DFT results

crystal, space group, theory, CIE L*, redness (a*), CIELAB b*, CIELAB chroma C*
MnCo₅, Cmmm, r2SCAN, 81, 2, 2, 3